When the (110) surface of FeRhPd (P4/nmm) (5.7 Å film) is calculated with DFT-PBEsol, the surface energy is 2.35 J/m².